First-principles data

DFT (r2SCAN) run on amorphous In-Ga-Zn oxide (In:Ga:Zn = 3:2:1), Ga atom (neighbours O at 1.83, 1.91, 1.94 and 2.23 Å; H at 1.63 Å; nearest metal In at 2.84 Å; 1.63 Å from the defect) at an O vacancy holding one H (charge -1; as H on metal; the missing O was bonded to 2 In, 1 Ga and 1 Zn; nearest metals Ga at 1.9 Å, Zn at 2.1 Å, In at 2.2 Å, In at 2.4 Å and In at 3.6 Å) (remark: such values missed their lab check; a learned potential made the glass; it may ionize in a larger cell; metals trap two of the electrons, and in HSE06 such forms are almost never as stable as charge +1) finished: quadrupole coupling C_Q of ⁷¹Ga = -24.1 MHz, field-gradient asymmetry η = 0.63
r2SCAN molecular dynamics run on silicon (100) (clean p(2×2) buckled-dimer starting surface, added chlorine coverage 10.2 nm⁻²), one impact of a neutral 15 eV Ar atom, normal incidence at 0 K, aimed 0.1 Å off the highest Si, the path missing an Cl 1.0 Å above the top by 1.85 Å and a top-level Si by 0.10 Å (remark: one trajectory, not a mean) finished: kinetic energy of the atoms that stay (at the run's end, after 533 fs) = 2.67 eV, gain in potential energy (at the run's end, after 533 fs) = 6.40 eV, energy carried off by the damping that stands for the surrounding solid (at the run's end, after 533 fs) = 3.13 eV
r2SCAN+rVV10 run on clean (110) surface of molybdenum, band of the rock of CH3 bonded to N (2 modes per cell) at the reacting site after the step NMe2* → NMe* + CH3* (earlier: NMe2 is adsorbed alone), cell area 1.1 nm² (remark: such values missed their lab check in r2SCAN+rVV10; the product may have lower forms) finished: harmonic wavenumber (intensity-weighted mean) = 1103 cm-1, harmonic wavenumber with D in place of H = 865 cm-1
rev-vdW-DF2 run on bare Cu(100), ordered monolayer of the amine C6H7N (R-NH2 → RNH2*, R = phenyl), 3.94 molecules per nm², 2 per cell (remark: not checked against measurements; not every molecule is bonded to the surface) finished: reaction energy per molecule (from the uncoated surface and the gas, negative if favourable) = -0.91 eV, reaction energy per area (from the uncoated surface and the gas, negative if favourable) = -3.6 eV/nm²
RPBE//r2SCAN+rVV10 run on θ-TaN(0001), with a full layer of NH in the places of the next N, reaction N-TaCl4* + H → N-TaCl3* + HCl (ligand's removal by a hydrogen atom; following N-H* + TaCl5 → N-TaCl4* + HCl; the grafted Ta is bonded to one N of the surface), 0.89 nm² surface cell (remark: not checked against measurements; a structure isn't fully relaxed; its electronic state is in doubt; other bonds change too) finished: reaction energy (from the separated reactants to the adsorbed products, before desorption) = -2.81 eV, desorption energy of the gaseous product = 0.14 eV
DD-RSH-CAM + a hydrogenic model with r2SCAN's band mass run on zincblende CdTe, Al interstitial (remark: a lower state may be missing; spin-orbit coupling matters here, and is left out; the guest may have taken a host atom's site; this method missed its lab check) finished: transition level above valence band (+1/0) = 1.95 eV, transition level below conduction band (+1/0) = 0.01 eV
optB88-vdW//rev-vdW-DF2 run on reaction C2* → 2 C* on Al/Co-terminated CoAl(110) precovered with 14.3 Al per nm², surface cell area 0.91 nm² (remark: the same calculation in rev-vdW-DF2 missed its lab check on clean surfaces' barriers; the surface itself rearranges; the barrier may be too high, as the path starts above the reactants' lowest state) finished: reverse activation barrier from the separately adsorbed products = 1.90 eV
DFT (r2SCAN) run on 4H-SiC in P63mc, Si on C's site next to interstitial F, on the hexagonal site of C, net spin 0 μB at charge +1 and 1 μB at charge 0, in a metastable form at charge +1 (remark: one charge is never the lowest (negative U); one vibration describes it poorly; such values missed their lab check) finished: Huang Rhys factor (charge +1, from the geometry of charge 0) = 42, effective phonon energy (charge +1, along the +1/0 configuration coordinate) = 28 meV, effective phonon energy (charge 0, along the +1/0 configuration coordinate) = 42 meV
r2SCAN-D4/SMD//B3LYP-D4 with 12 explicit outer waters run on the aqueous equilibrium [Y(H2O)8]³⁺ + C10H12N2O8⁴⁻ ⇌ [Y(C10H12N2O8)(H2O)2]⁻ + 6 H2O, ligand, in any protonation state: ethylenediaminetetraacetate (remark: the same calculation in ωB97M-V/SMD missed its lab check; the method's mean absolute error on like measurements is 2.9 log units) finished: log10 of the binding constant at 25 °C = 37.0
hybrid DFT (HSE06) run on m-HfO2, O-site vacancy adjacent to a W-for-Hf substitution, charge -1, spin 3/2, on the O site with 3 Hf at a mean 2.08 Å, about C1 symmetry, nucleus: O with 1 W at 2.13 Å and 3 Hf at 2.13 to 2.21 Å, 2.13 Å from the atom with the most spin finished: principal ¹⁷O hyperfine value (smallest in size) = 2.99 MHz, principal ¹⁷O hyperfine value (middle in size) = -4.63 MHz, principal ¹⁷O hyperfine value (largest in size) = -5.15 MHz, core-polarization part of the isotropic ¹⁷O hyperfine coupling = 2.67 MHz
DFT (r2SCAN) run on α-quartz SiO2 in P3221, trigonal, K interstitial adjacent to an Al-for-Si substitution, q = 0 finished: Bader charge of O (one atom 3.6 Å from the defect's centre) = -1.62 e, Bader charge of O (one atom 3.7 Å from the defect's centre) = -1.62 e, Bader charge of O (one atom 3.8 Å from the defect's centre) = -1.63 e, Bader charge of Si (one atom 4.0 Å from the defect's centre) = 3.22 e, Bader charge of Si (one atom 4.3 Å from the defect's centre) = 3.23 e
DFT-PBEsol run on alpha-Al2O3 in R-3c, rhombohedral, migration of the Pt interstitial, path: the lowest for long-range travel, charge 0 (remark: depends on the cell's size; a rival form or path lies close; not checked against measurements) finished: lowest principal value of the saddle's elastic dipole less the ground state's orientation average (positive if it expands the crystal) = -2.6 eV, middle principal value of the saddle's elastic dipole less the ground state's orientation average (positive if it expands the crystal) = -0.9 eV, highest principal value of the saddle's elastic dipole less the ground state's orientation average (positive if it expands the crystal) = 6.2 eV
hybrid DFT (HSE06) run on wurtzite GaN in P63mc, Mg on Ga's site next to Zn on Ga's site, net spin 1 μB at charge -1 and 0 μB at charge -2 (remark: the pair isn't bound at some charges; such barriers missed their lab check, and real ones can be far lower) finished: classical capture barrier from the configuration-coordinate curves (electron capture at charge -1) = 0.94 eV, Marcus capture barrier (electron capture at charge -1) = 1.61 eV, Marcus capture barrier (hole capture at charge -2) = 0.17 eV
RPBE on r2SCAN geometries run on Ni3Si in Pm-3m, cubic, Cu diffusion via vacancies, on the Ni sublattice, in a pair with one Ni vacancy (remark: not checked against measurements; an upper bound; activation energies built on it missed their lab check) finished: migration barrier (in all three dimensions) = 0.92 eV, top of the highest hop in which the guest moves (above the lowest guest-vacancy pair) = 0.65 eV
one-shot HSE06 on r2SCAN+rVV10 orbitals and geometries run on t-ZrO2 (101) slab in vacuum (P42/nmc, 6 cation layers), indexed on a 3.6 × 3.6 × 5.2 Å cell, with 2 H2O taken up on each face, doped with 2 Y for Zr and 1 O vacancy per 45 Å² cell, dopants in the outermost cation layer (remark: not checked against measurements; sensitive to the arrangement of H; the k-mesh can miss a band edge) finished: ionisation energy (face near the dopants) = 6.49 eV, ionisation energy (far face) = 7.69 eV, electron affinity (face near the dopants) = 0.81 eV, electron affinity (far face) = 2.01 eV, calculated band gap (counting any surface states) = 5.7 eV
optB88-vdW//rev-vdW-DF2 run on surface reaction PtO(CH2CHCH2)_ads → PtO_ads + CH2CHCH2_ads over Pt(111) (remark: the same calculation in rev-vdW-DF2 missed its lab check; DFT didn't follow the whole path) finished: activation barrier from the adsorbed reactant = 0.53 eV
hybrid DFT (HSE06) run on bilayer of a-SiO2 on top of a-InGaZnO4, added N atom (bonded to 1 O at 1.43 Å, 1 Si at 1.83 Å and 2 In at 2.12 to 2.13 Å; 1.9 Å into the amorphous InGaZnO4 from the interface) at an O vacancy with 2 N in place of 2 O beside it (charge +2; 1.1 Å into the amorphous InGaZnO4 from the interface) in a stack (remark: one small model of the interface; includes a wider rearrangement of the stack; an unsure alignment) finished: intrinsic-atomic-orbital (IAO) charge of N (ground state) = -0.55 e
ωB97X-D3(BJ) run on the gas-phase protolysis Ti(N(CH3)2)3Cp + HCOOH → Ti(N(CH3)2)3(HCOO) + CpH finished: Ti-O distance (new bond in the first product) = 2.14 Å, Ti-O Mayer bond order (new bond in the first product) = 0.92, Hirshfeld charge on the Ti in the first product = 0.50 e, H-C distance (new bond in the second product) = 1.11 Å, H-C Mayer bond order (new bond in the second product) = 0.92
PW6B95-D3(BJ)//ωB97X-D3(BJ) run on reactant complex of the gas-phase protolysis Sc(Me-amd)Cp2 + HCl → ScCp2Cl + HMe-amd, singlet; HMe-amd: N,N'-dimethylacetamidine, Me-amd: N,N'-dimethylacetamidinate (remark: not checked against measurements) finished: enthalpy at 298 K relative to the separated reactants = -31.8 kJ/mol
harmonic transition-state theory on rev-vdW-DF2 run on the reaction CHCF2* → CCF2* + H* on Ir(100) (remark: this method missed its lab check on barriers; the saddle has no imaginary mode on a rigid slab) finished: log10 of the forward rate constant in s⁻¹ (200 °C) = 6.6, log10 of the forward rate constant in s⁻¹ (300 °C) = 7.8, log10 of the forward rate constant in s⁻¹ (400 °C) = 8.6, log10 of the backward rate constant in s⁻¹ (300 °C, per site at unit coverages) = 4.0
rev-vdW-DF2 run on reaction HfCpCl3* → HfCpCl2* + Cl* on Hf/N-terminated HfN(100) finished: Hf-Cl distance in the transition state (breaking bond) = 3.34 Å, magnitude of the transition state's imaginary frequency (rigid slab) = 67 cm-1, net Bader charge on the adsorbate in the transition state = -1.06 e, zero-point correction to the forward barrier = -0.02 eV
DFT (r2SCAN) run on rhombohedral LaAlO3 in R-3c, Hf on Al's site next to N on O's site, charge 0 (remark: such values missed their lab check, which had only other elements) finished: initial-state La 3d binding-energy shift from the perfect crystal (one atom 2.8 Å from the defect's centre) = -0.20 eV, initial-state Al 2p binding-energy shift from the perfect crystal (one atom 2.8 Å from the defect's centre) = -0.45 eV, initial-state La 3d binding-energy shift from the perfect crystal (mean over 2 atoms 2.9 Å from the defect's centre) = -0.06 eV, initial-state La 3d binding-energy shift from the perfect crystal (one atom 3.0 Å from the defect's centre) = 0.03 eV, initial-state Al 2p binding-energy shift from the perfect crystal (one atom 4.9 Å from the defect's centre) = -0.11 eV, initial-state La 3d binding-energy shift from the perfect crystal (one atom 5.4 Å from the defect's centre) = -0.12 eV
r2SCAN on r2SCAN+rVV10 geometries run on bare Ge(100), with buckled dimers (p(2×2)), Cl atom (bonded to Ta; Cl-Ta 2.26 Å) of intact adsorbed TaCl5, coverage 0.78 per nm² (remark: less sure, as electrons probably drifted into a level that the hole pulls down) finished: Bader charge of Cl (with the core hole, counting its charge) = 0.10 e, adsorbate's gain of Bader electrons with the core hole (which overstates the charge transfer) = 0.36
ωB97X-D3(BJ) run on gas-phase abstraction Mo((CH3)3CN)2Cl2 + CH3 → Mo(CH3C(CH2)(CH3)N)((CH3)3CN)Cl2 + CH4 finished: activation entropy at 298 K and 1 bar (from separated reactants, doublet path) = -134.0 J/(mol K), zero-point contribution to the activation enthalpy (from separated reactants, doublet path) = -3.0 kJ/mol